crystal	case	functional	remark	increase in s-electron count within the atomic sphere relative to the same atom without the defect
a-InGaZnO₄ (cooling rate 270 K/ps)	Zn atom (with a share of the trapped electrons; neighbours O at 2.02, 2.04 and 2.19 Å; nearest metal Ga at 2.64 Å; 1.73 Å from the defect) at an O vacancy (charge 0; the missing O was bonded to 1 In, 2 Ga and 1 Zn; nearest metals Ga at 1.5 Å, Zn at 1.7 Å, Ga at 2.4 Å, In at 2.5 Å and In at 3.5 Å)	r2SCAN	a learned potential made the glass	0.05